Calculated properties

With PBEsol on HSE06 geometries, we obtain for a niobium–nitrogen defect pair (Nb_Zr–N_O) in monoclinic zirconium(IV) oxide [P2_1/c, monoclinic] (charge +1, spin 1/2, on the O site with 3 Zr at a mean 2.09 Å, about C1 symmetry, nucleus: Zr with 6 O at 2.03 to 2.27 Å and 1 N at 2.25 Å, 2.25 Å from the atom with the most spin) (remark: this charge is never the stable one) a net spin on the atom (in its Voronoi cell) of -0.007 electrons.

With PBEsol ΔSCF on r2SCAN geometries, we obtain for a nitrogen–gallium defect pair (N_O–Ga_Al) in corundum (aluminum(III) oxide) (charge +3, atom: O with 1 N at 1.49 Å and 3 Al at 1.86 to 2.18 Å, 1.5 Å from the defect) (remark: such values missed their lab check) a core-level O 1s binding-energy shift (relative to the perfect crystal) of 3.58 eV.

Calculations on the ligand transfer F* + B(CH3)3 → CH3* + BF(CH3)2, which hands CH3 to a top Al atom (originally bonded to 4 F and 2 O) on amorphous form of AlOF (surface area of 1.39 nm² per cell) with r2SCAN+rVV10 (remark: one site of one small amorphous model; the starting site has a lower form) yield a zero-point correction to the activation barrier (from the adsorbed state) of -0.02 eV, a zero-point correction to the transition-state energy (relative to the separated reactants) of 0.00 eV, a zero-point correction to the adsorption energy before reaction of 0.01 eV and a zero-point correction to the reaction energy (from the separated reactants to the separated products) of 0.02 eV.

Calculations on the reaction As-As + H2 → As-H + H-As of one molecule with one As-As bond in vitreous As2Se3 (at one 2.54 Å bond picked as typical, with the attacked As bonded to 2 Se and 1 As, and the leaving As to 2 Se and 1 As at angles of 86° and 96° to the bond, with the molecule beside it, before it reacts) with r2SCAN+rVV10 (remark: a learned potential made the glass) yield a distance from the attacked As to the leaving As of 2.53 Å, a distance from the attacked As to the molecule's attacking H of 4.46 Å, a distance from the molecule's attacking H to the transferred H of 0.75 Å and a distance from the leaving As to the transferred H of 3.03 Å.

Calculations on a Ga vacancy near the interface of SiO2 on polar Al0.25Ga0.75N (5.8 Å into the Al0.25Ga0.75N from interface 1, the metal face, (0001), of Al0.25Ga0.75N against SiO2, site bonded to 4 N) with TASK (remark: one site in one model; the defect moves or rebonds away from this site; a broken-symmetry spin state; the same calculation in HSE06 missed its lab check) yield an effective correlation energy U (charge +1) of 0.93 eV.

With r2SCAN molecular dynamics, we obtain for the recoil ejection of HfBr from the surface of hydroxylated monoclinic HfO2(001), with 7.6 bridging OH per nm², then modified (OH replaced by Br: 3.8 per nm²) (outward normal recoil on the HfBr moiety as a whole, bridging ligands shared with neighbours included, surface coordination 5 Hf-O/1 Br-Hf, Hf 2.60 Å down from the highest atom, 1.06 nm² surface cell, 0 K) (remark: not checked against measurements; may be off, as the trajectory didn't conserve energy well; it passes close to another atom; the threshold for a recoil of one of its atoms alone could be quite different) a threshold recoil energy (at which the Hf leaves as HfBrO(OH)) of 11.6 eV.

With PBEsol on r2SCAN+rVV10 geometries, we obtain for the 8-formula-unit SrHfO3 perovskite supercell with 4 Sn substituted for Hf (one special quasirandom structure relaxed to zero stress, space group P-1, pseudocubic a ≤ b ≤ c) (remark: not checked against measurements) a mean Born effective charge of Sr along a of 2.49 e, a mean Born effective charge of Sr along b of 2.54 e, a mean Born effective charge of Sr along c of 2.54 e, a mean Born effective charge of Hf along a of 5.58 e, a mean Born effective charge of Hf along b of 5.60 e and a mean Born effective charge of Hf along c of 5.55 e.

Calculations on the InH2Cl···AlH2Cl product complex formed by gas-phase ligand exchange between InHCl2 and AlH3 (spin singlet) with ωB97X-D3(BJ) yield a Al-Cl distance (bond that the reaction forms) of 2.10 Å and a Al-Cl Mayer bond order (bond that the reaction forms) of 1.16.

Calculations on aqueous-phase Zn–O bond scission by HCl in the Zn(OH)(H2O)2–OZn(OH)(H2O)2 cluster model of In-, Ga-, Zn- or Sn-based oxides (IGZO, ITO, etc.) (3 additional explicit water molecules, 1 M preassociated etchant, incoming ligand binds to the metal first) with PBE0-D3(BJ)/SMD//B3LYP-D4 (remark: this method missed its lab check; the metal has fewer neighbors than in many solids, so may react far more easily than its film; the metal may hold too few waters; ωB97M-V's barriers on metals are below measured ones; forms with a further bridge, which can be much lower, were left out) yield a Gibbs energy barrier at 25 °C (largest rise from the reactants or any minimum reached first) of 40.3 kJ/mol and a log10 of the Eyring rate per bond in s⁻¹ (25 °C, 1 mol/L of preassociated etchant) of 5.7.

Calculations on layered hexagonal (held flat) AlN with Be on 16.7% of the cation sites and Sn on 16.7% of the cation sites (stress-free, one quasi-random Al32Be8Sn8N48 cell) with r2SCAN+rVV10 (remark: not checked against measurements) yield an energy relative to the wurtzite phase of 291.4 meV per formula unit.

With r2SCAN on HSE06 geometries, we obtain for a boron–aluminum defect pair (B_Si–Al_Si) in 4H-carborundum (4H polytype, charge -1, spin 1/2, on the hexagonal site of Si and the quasi-cubic site of Si, about Cs symmetry, nucleus: Si with 4 C at 1.85 to 1.90 Å, 1.86 Å from the atom with the most spin, mean of 2 alike) a net spin on the atom (in its Voronoi cell) of 0.004 electrons.

Calculations on Pd in place of one Al atom 4.3 Å below the Al/Rh-terminated RhAl(110) surface with RPBE on rescaled rev-vdW-DF2 geometries (remark: the same calculation in rev-vdW-DF2 missed its lab check on pure metals) yield a substitution energy (Pd taken from solid Pd, Al returned to solid Al) of 2.41 eV.

With harmonic transition-state theory on r2SCAN+rVV10//rev-vdW-DF2, we obtain for the decomposition of surface-bound CH3CH2I to surface-bound CH3CHI and H on Rh(111) with 3.0 coadsorbed CH2CHCH2 per nm² (in-plane cell area 1.01 nm²) (remark: the same calculation in rev-vdW-DF2 missed its lab check on clean surfaces' barriers; the barrier may be too high, as the path starts above the reactants' lowest state; any barrier to entering the layer is left out; the slab's lower magnetic state isn't used) a log10 of the reaction probability per collision from the gas (300 °C, if the layer doesn't block it) of -0.9.

With LAK on r2SCAN geometries, we obtain for a Zn atom (bonded to 4 O at 1.96 to 2.04 Å) in amorphous In-Ga-Zn oxide (In:Ga:Zn = 1:3:6) (defect-free, quenched sample 7) (remark: such values missed their lab check; a learned potential made the glass) a quadrupole coupling C_Q of ⁶⁷Zn of -15.9 MHz.

With r2SCAN, we obtain for N segregated at the Σ5 (210)[001] symmetric tilt grain boundary in fcc Au (most energetically favourable interstice, solute density of one atom per 0.76 nm²) (remark: this method missed its lab check) a segregation energy from an interstitial site in bulk Au (negative if bound) of -0.59 eV.

With r2SCAN+rVV10, we obtain for the band of the bend of OH bonded to Ga and In (the higher in wavenumber of 2 such; one mode per cell) at the reacting site after the step O-Si(SiCl3)Cl2* + H2O → O-Si(SiCl3)Cl(OH)* + HCl (earlier: Si2Cl6 binds at O-H and loses Cl as HCl; SiCl3 = trichlorosilyl) on amorphous InGaZnO4 with a surface OH density of 6.9 nm⁻² (in-plane cell area of 1.2 nm²) (remark: such values missed their lab check in r2SCAN+rVV10; one small patch, and a learned potential made the glass; the product may have lower forms) a harmonic wavenumber of 960 cm-1 and a harmonic wavenumber with D in place of H of 724 cm-1.